Computed values

[CCSD(T)//ωB97X-D3(BJ)] the gas-phase dissociative ionization e⁻ + IrCl3Br → IrCl2Br⁺ + Cl + 2 e⁻ (remark: not checked against measurements; a ground state's spin is unsure): thermodynamic threshold (T = 0 K) = 11.58 eV
[CCSD(T)//ωB97X-D3(BJ)] gas-phase ion-pair dissociation e⁻ + CH2FCN → CH2CN⁺ + F⁻ + e⁻, parent molecule: fluoroacetonitrile (remark: not checked against measurements): thermodynamic threshold (T = 0 K) = 11.09 eV